Simulation summary

Within r2SCAN+rVV10, a Sn atom (in C4H12N2Sn; bonded to 2 N, and to 4 W of the surface) of reacted Sn(NMe2)4 (split into C4H12N2Sn (on W) and 2 × C2H6N (on W)) on bare W(110) (coverage 0.88 per nm²) (remark: other products may be lower) is found to have a minimum bond distance r_min(Sn–N) of 2.08 Å, a largest bond length d(Sn–N) of 2.18 Å, a smallest r(Sn–W) to a substrate atom of 2.67 Å, a Sn-W bond length to surface (max) of 3.13 Å and a height above the topmost non-hydrogen atom of the adsorbate-free surface of 2.3 Å.
A Sn atom (in a molecule with no bond to the surface; bonded to 4 N) of intact adsorbed Sn(NMe2)4 on OH-terminated α-cristobalite SiO₂(101) bearing 4.9 single Si–OH groups per square nanometer (coverage 0.61 per nm²) was studied in r2SCAN+rVV10, where its minimum bond distance r_min(Sn–N) equals 2.03 Å, its largest bond length d(Sn–N) equals 2.07 Å and its height above the topmost non-hydrogen atom of the adsorbate-free surface equals 2.6 Å.